formula, symmetry, system, theory, remark, result
orthorhombic TiTa2NbCo8, "Pmm2, No. 25", "neutral antisite titanium on the cobalt sublattice (Ti_{Co}) (site 4 of 4), 24 atoms per supercell, pure elements as reference", r2SCAN meta-GGA, doubtful, formation energy -0.05 eV
orthorhombic Zr3SiC, "Cmcm, No. 63", "arsenic substituting for silicon (As_{Si}), As doping level: 25%", r2SCAN meta-GGA, -, lattice constant a 3.512 Å; lattice constant b 11.18 Å; lattice constant c 8.798 Å; mean distance from the doped site to its 8 nearest neighbours 2.843 Å; change in volume per atom 0.006 %
Sc2NiGa, P4/mmm, -, PET-OMat-S (machine-learned potential), -, bulk modulus 92 GPa
rhombohedral Ti2RhN, "R-3m, No. 166", -, DFT (PBEsol), without LO-TO splitting, highest zone-center phonon frequency 607 cm⁻¹
triclinic SbTeS, "P-1, No. 2", -, SOGGA, -, volume 27.0 Å³ per atom
monoclinic MgPb4Se5 (1 0 0) surface, "C2/m, No. 12", t_film = 6.1 Å, vdW-DF-C09, -, electron affinity 3.50 eV
tetragonal Pt12AuSb3, "P4/mmm, No. 123", -, r2SCAN meta-GGA, -, density of states within about 0.4 eV of the Fermi level 0.497 states/eV per atom
tetragonal Ca2Cu4Zn3Al, "P-4m2, No. 115", "neutral antisite copper on the zinc sublattice (Cu_{Zn}) (4-fold site), 30 atoms per supercell, pure elements as reference", r2SCAN+rVV10, -, formation energy 0.41 eV
tetragonal Ge3Si2C (1 0 0) surface, "I-4m2, No. 119", "hydrogen-terminated film, 7.4 Å thick", vdW-DF3-opt2, doubtful: it includes the strain energy of another functional's geometry, surface energy relative to the bulk and H2 molecules -0.074 J/m²
TiCu3S4, P-43m, "Cl substituting for S, 1 in 16", SOGGA, -, density of states within about 0.4 eV of the Fermi level 0.615 states/eV per atom
tetragonal VSiTe, "P4/nmm, No. 129", "sheet, 2-layer-thick film", rVV10, -, work function 4.63 eV
tetragonal SrRh2SiAs, "I4mm, No. 107", "neutral antisite silicon on the rhodium sublattice (Si_{Rh}), 25-site supercell", r2SCAN+SOC, -, density of states within about 0.4 eV of the Fermi level 0.433 states/eV per atom